Computed values

r²SCAN+rVV10 predicts that the reaction [C6H6N]* + MoCl5 → Cl* + [C6H6N]MoCl4 at a full inhibitor layer of aniline (bound by aniline + OH* → C6H6N* + H2O; 4.6 per nm²) on OH-terminated monoclinic HfO2(-111) (2.3 terminal and 2.3 bridging OH nm⁻²) (A = 1.31 nm² per cell) (remark: not checked against measurements) has a reaction energy (from the separated reactants to the adsorbed products) of -1.45 eV and a reaction energy (from the separated reactants to the separated products) of -0.68 eV.